Within PBEsol, SrCaS2O8 (R-3) (-0.8% uniaxial strain along [0001]) is found to have an electron effective mass of 0.49 m_e. perovskite rubidium calcium hydride was studied in TPSS, where its computed band gap equals 3.66 eV. Within GAM, monoclinic Y4CoCuPd (P2/m) is found to have a density of states within about 0.4 eV of the Fermi level of 0.940 states/eV per atom. delafossite copper indium oxide (+4.5% shear strain between [1-100] and [11-20]) was studied in PBEsol, where its electron effective mass equals 0.50 m_e. orthorhombic ReW3S4Se4 (Imm2) was studied in r²SCAN+SOC, where its density of states within about 0.4 eV of the Fermi level equals 0.196 states/eV per atom. Within r2SCAN, PbCd2Se2Te (P3m1) (on the lattice of PbMg2Se2Te) is found to have a mean distance to the nearest neighbour of 2.874 Å and a mean distance from the Cd site to its 6 nearest neighbours of 2.864 Å. Within r2SCAN, tetragonal Mn3Pt (P-4m2) (+3% biaxial strain in the (100) plane) is found to have a magnetic moment of 0.00 μB/atom. ZrTa2C3 (I4/mmm) was studied in r2SCAN, where its density of states within about 0.2 eV of the Fermi level equals 0.287 states/eV per atom.